Simulation summary

Calculations on MnMoAs in P-43m, no. 215 with PET-OMat-S (machine-learned potential) yield a volume of 15.7 Å³/atom.